Crystal  Space group  Case  Method  Remark  Result
wurtzite GaN  P63mc  F on N's site next to F on N's site, charge +1, spin 1/2, about C1 symmetry, nucleus: Ga with 4 N at 1.94 to 1.95 Å, 3.2 Å from the atom with the most spin  DD-PBE0 on HSE06 geometries  this charge is never the stable one  e²qQ/h for ⁶⁹Ga 3.66 MHz; spin-up minus spin-down electron count in the atom's Voronoi cell 0.011 electrons
beta-gallium oxide  C2/m  pair made of substitutional Li on the Ga site and interstitial H (Li_{Ga}–Hᵢ), charge 0, spin 1/2, on the Ga site with 4 O at a mean 1.84 Å, about C1 symmetry, nucleus: Ga with 4 O at 1.82 to 1.89 Å, 1.89 Å from the atom with the most spin  DD-PBE0 on HSE06 geometries  the sign means little, as η is near 1  e²qQ/h for ⁶⁹Ga -23.3 MHz